Simulation summary

Crystal	Symmetry	Case	Theory	Result
CdSiN2	I-42d	at 8 GPa	PET-OMAD-S+D3(BJ) (machine-learned potential)	lowest optical phonon at the zone centre (negative if imaginary) 103.0 cm⁻¹; mean lattice thermal conductivity at 300 K 28.88 W/(m K); lattice thermal conductivity across the c axis at 300 K 30.57 W/(m K); lattice thermal conductivity along the c axis at 300 K 25.51 W/(m K); mean lattice thermal conductivity at 300 K with a single isotope of each element 30.97 W/(m K)
SrCaI4	P2/m	-1% biaxial strain in the (100) plane	SevenNet-0+D3(BJ) (machine-learned potential)	lowest optical phonon at the zone centre (negative if imaginary) 34.42 cm⁻¹
Ba2PtAgN	P4/mmm	-	SOGGA	lowest optical phonon at the zone centre (negative if imaginary) 28.62 cm⁻¹
HfAu2In	Fm-3m	-	GGA-PBEsol	lowest optical phonon at the zone centre (negative if imaginary) 85.75 cm⁻¹; electron-phonon coupling constant λ 0.458; electrons' mean free path at 300 K 7.317 nm
PdCo8	I4/mmm	+3% biaxial strain in the (001) plane	MEAM (force field)	lowest optical phonon at the zone centre (negative if imaginary) 141.2 cm⁻¹
RbAcTe2	P63/mmc	-	GGA-PBEsol	lowest optical phonon at the zone centre (negative if imaginary) 23.00 cm⁻¹; mean electronic relative permittivity 5.859; long-wavelength refractive index (mean over directions) 2.421; birefringence (extraordinary less ordinary index) -0.297
CsRb2MgBr5	Immm	-1.5% biaxial strain in the (100) plane	r²SCAN	lowest optical phonon at the zone centre (negative if imaginary) 37.68 cm⁻¹; mean electronic relative permittivity 2.687; long-wavelength refractive index (mean over directions) 1.639
Au4In7Cu	P-43m	-	GGA-PBEsol	lowest optical phonon at the zone centre (negative if imaginary) 33.08 cm⁻¹